First-principles data

clean wurtzite ZnO(10-10), surface Zn atom (bonded to 2 O, and to 2 F of the adsorbate; 0.1 Å below the adsorbate-free surface's top heavy atom) beside reacted MoF6 (split into F5MoO (with O from the slab, on Zn) and F (on Zn)), 0.75 nm⁻² coverage by PBEsol ΔSCF on r2SCAN+rVV10 geometries (remark: its lab check passed, but had no case like this; its calibration, in a metal, may not carry over; other products may be lower) -> Zn 2p3/2 core ionization energy (relative to the vacuum level of the surface with no adsorbate, calibrated using one experimental peak) 1026.90 eV
bare zinc-blende ZnS(110), surface Zn atom (bonded to 3 S, and to N of the adsorbate; 0.2 Å below the adsorbate-free surface's top heavy atom) beside intact adsorbed aniline, 0.82 nm⁻² coverage by r2SCAN ΔSCF on r2SCAN+rVV10 geometries (remark: its lab check passed, but had no case like this; its calibration, in a metal, may not carry over) -> Zn 2p3/2 core ionization energy (relative to the vacuum level of the surface with no adsorbate, calibrated using one experimental peak) 1027.12 eV
adsorbate-free Mo(110), Zn atom (in CH3Zn; bonded to C, and to 3 Mo of the surface) of reacted ZnMe2 (split into CH3Zn (on Mo) and CH3 (on Mo)), 0.89 nm⁻² coverage by RPBE ΔSCF on r2SCAN+rVV10 geometries (remark: its lab check passed, but had no case like this; its calibration, in a metal, may not carry over; other products may be lower) -> Zn 2p3/2 binding energy (referenced to the Fermi level, calibrated to one measured line) 1020.95 eV